{"formula": "Tl3Cl2I", "sg": "P-6m2", "case": "(11-20) surface, 6.9 Å film", "xc": "DFT-PBE", "ionization potential [eV]": 5.4}
{"formula": "Ni₂Fe₃Mn", "sg": "#123", "case": "Cu on the Ni site (Cu_Ni), 25% Cu substitution", "xc": "LAK", "density of states within about 0.4 eV of the Fermi level [states/eV per atom]": 0.421, "spin polarisation near the Fermi level [%]": -30.28, "net spin moment of the cell [μB]": 25.15, "largest spin moment on one atom [μB]": 3.154}
{"formula": "SiGe", "sg": "#166", "experimental value": "Si0.5Ge0.5 (alloy, amorphous): optical gap 1.43 eV (film, hydrogenated a-Si,Ge:H, about 50 at.% Ge, magnetron sputtered, Tauc plot)", "xc": "DFT-HSE06", "calculated band gap [eV]": 1.0}
{"formula": "Si₃Ge₂Sn (0 1 0)", "sg": "#44", "case": "H-terminated 4.0 Å slab", "xc": "DFT-PBEsol", "surface energy relative to the bulk and H2 molecules [J/m²]": 0.243}